At the SevenNet-0 (machine-learned potential) level, Mg3N4SnSr (Cm, #8) ((001) in-plane biaxial strain of +2.25%) shows a lowest optical phonon frequency at Γ (imaginary shown as negative) of 52.47 cm-1.

At the r²SCAN+D3(BJ)-ATM level, WAl (P4/nmm) shows a computed bandgap energy of 0.00 eV.